Simulation summary

We ran r2SCAN+U on YFeO3 (yttrium orthoferrite) (R-3c) and found that its largest atomic moment is 3.93 μB, its magnetisation is 0.00 T and its lead of parallel spins over the best other order is -232 meV per magnetic atom. Experiment gives YFeO3 (Pnma) a saturation magnetisation of 0.0105 T (orthoferrite, weak net moment). When CuHgInTe3 (Cm) is calculated with r2SCAN, the calculated Kane energy of the transition across the least direct gap is 2.24 eV. When Li3Co3Ge6O16 (P21) is calculated with r2SCAN+U, with HSE06's ε∞, the largest coupling of a longitudinal thickness vibration is 0.1 %, the largest longitudinal piezoelectric voltage coefficient is 7.08 mV m/N, the largest harvesting figure e31,f²/ε is 0.1 GPa and the largest coupling of a shear thickness vibration is 0.1 %. When Ta3SiC (Cmcm) is calculated with r2SCAN, the formation energy is -0.67 eV/atom. When intermetallic ScAl2 (I41/amd) is calculated with Meep, on r2SCAN, the wire-grid extinction ratio at 248 nm is 31.2 dB and the wire-grid transmittance at 248 nm is 49 %. We ran r2SCAN+rVV10, quasi-harmonic to first order on Er4Sb3 (I-43d) and found that its thermal pressure coefficient at 300 K by r2SCAN is 2.71 MPa/K, its mean Grüneisen parameter at 300 K by r2SCAN with dispersion forces is 1.72 and its mean linear thermal expansion at 300 K by r2SCAN with dispersion forces is 11.9 10⁻⁶/K. We ran Boltzmann equation in r2SCAN, with In's mass set to 200 on ZnInAsSe (Pmn21) (temperature: 300, mass of: In, mass: 200.0) and found that its share of the lattice thermal conductivity that is tunnelling between modes at 300 K by the Boltzmann equation in r2SCAN, with one element's mass changed is 0.73 %, its share of the heat-carrying phonons' scattering that is by four-phonon collisions at 300 K by the Boltzmann equation in r2SCAN, with one element's mass changed is 11.9 %, its free path beyond which half of the heat is carried at 300 K by the Boltzmann equation in r2SCAN, with one element's mass changed is 188.4 nm, its lattice thermal conductivity along a at 300 K by the Boltzmann equation in r2SCAN, with one element's mass changed is 8.64 W/(m K), its lattice thermal conductivity along b at 300 K by the Boltzmann equation in r2SCAN, with one element's mass changed is 7.13 W/(m K) and its lattice thermal conductivity along c at 300 K by the Boltzmann equation in r2SCAN, with one element's mass changed is 7.19 W/(m K). When NaZnAsO4 (P63) is calculated with r2SCANh, the calculated band gap is 4.68 eV. We ran Boltzmann equation in PET-OMat, on a structure that the potential relaxed and DFT didn't on NiZnGeO4 (P4122) (temperature: 300) (remark: without scattering by spins) and found that its lattice thermal conductivity along b at 300 K by the Boltzmann equation in a learned potential is 15.93 W/(m K) and its lattice thermal conductivity along c at 300 K by the Boltzmann equation in a learned potential is 17.57 W/(m K). When Ag2MgGeS4 (I-4) is calculated with r2SCAN, the formation energy is -0.66 eV/atom. We ran r2SCAN on TiSi2O6 (C2/c) and found that its shear modulus is 71 GPa and its Young's modulus is 177 GPa. We ran r2SCAN on Cu2CdSiS4 (I-42m) and found that its shear modulus is 31 GPa and its Young's modulus is 83 GPa. When Mg4CdSe5 (magnesium cadmium selenide) (Cmc21) is calculated with a switching path (energies and Berry phases in r2SCAN+rVV10), the ideal switching field is 22.5 MV/cm. We ran r2SCAN on L21 AlMnCu2 and found that its density is 6.74 g/cm³, its energy above competing phases is -5 meV/atom, its cohesive energy is 3.88 eV/atom and its states at Fermi level is 0.30 per eV per atom. In the lab, it shows a density of 6.55 g/cm³ (bcc, 298 K). When Ti5Re4Cu (P4/mmm) is calculated with r2SCAN, the shear modulus is 72 GPa and the Young's modulus is 193 GPa. We ran r2SCAN+rVV10 on the Si2SeS (10-3) surface (P21/m) and found that its surface energy is 0.53 J/m2.